| formula | symmetry | method | density of states within about 0.2 eV of the Fermi level [states/eV per atom] |
|---|---|---|---|
| V3Ru4Zn | R-3m | r2SCAN+SOC | 0.658 |